First-principles data

[PET-MAD-S 1.6 (machine-learned potential)] TaSi7C8 [R3m, #160]: elastic constant C44 = 120.9 GPa
[r2SCAN meta-GGA] tausonite (SrTiO3), -2% biaxial strain in the (001) plane: energy relative to the unstrained cell = 13.26 meV/atom, mean in-plane stress, positive in tension = -8.900 GPa
[DFT (PBE)] K3P [P6_3/mmc, #194]: lattice constant a = 5.716 Å, lattice constant c = 10.11 Å, density = 1.722 g/cm³, mean distance to the nearest neighbour = 3.310 Å, shortest distance from P to its first shell of neighbours = 3.300 Å, longest distance from P to its first shell of neighbours = 3.727 Å [observed: a = 5.691, c = 10.05 Å (Na3As type)]
[MACE-MPA-0 (machine-learned potential)] NaBaZrBiO6 [P4/nmm, #129], -1.5% uniaxial strain along [110]: volume = 15.0 Å³ per atom
[GW (G0W0 from PBEsol)] InAgSi2O6 [I-42m, #121], at 12 GPa: calculated band gap = 1.92 eV
[DFT (PBEsol)] PbHf3O4H6 [Fm-3m, #225], at 12 GPa: calculated smallest direct gap = 1.533 eV
[DFT (PBE)] NbW2MoSe8 [P3m1, #156]: density of states within about 0.4 eV of the Fermi level = 0.218 states/eV per atom
[PET-OMat-S (machine-learned potential)] TiSiC2 [P3m1, #156], -1% biaxial strain in the (0001) plane: volume = 11.7 Å³ per atom
[DFT (PBEsol)] Ga5AlP6 [Cm, #8], -1% biaxial strain in the (001) plane: longest distance from Ga to its first shell of neighbours = 2.354 Å, strain normal to the (001) plane = 0.491 %
[DFT (PBE)] TiSi2C3 [I-4m2, #119], -2% biaxial strain in the (001) plane (remark: without LO-TO splitting): highest zone-center phonon frequency = 837 cm⁻¹
[SevenNet-l3i5 (machine-learned potential)] InN, +0.5% biaxial strain in the (0001) plane: energy relative to the unstrained cell = 0.579 meV/atom, mean in-plane stress, positive in tension = 1.143 GPa
[DFT (PBEsol)] ZnTe, at 2 GPa: calculated band gap = 1.17 eV [observed: ZnTe (sphalerite, F-43m) at ambient pressure: band gap 2.25 eV (at Γ)]
[r2SCAN+D3(BJ)] Sb4TeSe [P-3m1, #164] (remark: doubtful): density of states within about 0.4 eV of the Fermi level = 0.411 states/eV per atom
[AM05+U] sulvanite Cu3NbS4, +2% uniaxial strain along [001]: mean electron effective mass = 1.14 electron masses
[Tersoff (force field)] Ge2Si [P3m1, #156], +1% uniaxial strain along [11-20]: energy relative to the unstrained cell = 0.976 meV/atom, uniaxial stress, positive in tension = 1.435 GPa
[DFT (PBEsol)] ScTaO4 [Cmc2_1, #36], at 6 GPa: volume = 12.0 Å³ per atom